Simulation summary

Formula, Space group, System, Method, Remark, Highest phonon wavenumber at q = 0 (without LO–TO splitting) [cm-1]
Li₃TaS₄, No. 215, -, PET-OMat-S (machine-learned potential), without LO-TO splitting, 444
CaHOF, No. 160, "ε_biax = +1.6% in the (0001) plane, all other strains zero", DFT-r2SCAN, without LO-TO splitting, 3674